Calculated properties

| crystal | system | theory | remark | result |
|---|---|---|---|---|
| freestanding ZrO2 membrane with (001) faces and 8 cation layers, derived from the polar oIII polymorph (Pca2_1) | polar along c, each face carrying 2 H2O per 27 Å² cell, with 1 H⁺ fewer on the positive face and 1 more on the negative face | r²SCAN+rVV10 | not checked against measurements | effective co-ordination number of cation layer 1, counting inwards from the face with positive bound polarisation charge 6.7; effective co-ordination number of cation layer 2, counting inwards from the face with positive bound polarisation charge 6.8; effective co-ordination number of cation layer 3, counting inwards from the face with positive bound polarisation charge 6.8; effective co-ordination number of cation layer 4, counting inwards from the face with positive bound polarisation charge 6.8; effective co-ordination number of cation layer 5, counting inwards from the face with positive bound polarisation charge 6.8; effective co-ordination number of cation layer 6, counting inwards from the face with positive bound polarisation charge 6.8 |
| M-phase (P21/c) HfO2 (-111) film with 5 layers of metal ions and vacuum on both sides | uncapped, biaxial strain: +1.5% | r²SCAN+rVV10 | not checked against measurements | eff. coordination no., cation layer 1 from the surface, avg. of both faces 5.8; eff. coordination no., cation layer 2 from the surface, avg. of both faces 6.7; eff. coordination no., cation layer 3 from the surface, avg. of both faces 6.7 |
| a free-standing (100) film of 4 cation layers cut from non-polar orthorhombic (Pbcn) Hf0.5Zr0.5O2 | indexed on a 4.9 × 5.7 × 5.2 Å cell, Hf and Zr in alternate planes, bare | r²SCAN+rVV10 | not checked against measurements | eff. coordination no., cation layer 1 from the surface, avg. of both faces 4.7; eff. coordination no., cation layer 2 from the surface, avg. of both faces 5.9 |